First-principles data

| Crystal | Symmetry | Case | Theory | Remark | Strain-induced change in total energy [meV atom⁻¹] | Mean in-plane stress (negative in compression) [GPa] |
|---|---|---|---|---|---|---|
| Ni2CoIrSi4 | Pm, No. 6 | under biaxial strain of +3% in the (001) plane, other dimensions fixed | GFN1-xTB (tight binding) | doubtful: it relaxed to a cell whose proportions differ from the given one's by over 8% | 21.57 | 7.573 |